Computed values

We ran r²SCAN on Ir (fcc) sigma-9 (114)[11̄0] symmetric tilt boundary containing Al (on an Ir site at a distance of 3.4 Å from the grain boundary plane, 1 solute atom per 1.25 nm² of boundary) (remark: this method missed its lab check) and found that its segregation energy ΔE_seg from a bulk Ir substitutional site (negative if bound) is -0.22 eV.